ordered Al0.5In0.25Ga0.25Te0.75Se0.25 (space group Immm), (010) surface plane, 14.6 Å film | DFT-LDA | workfunction 4.47 eV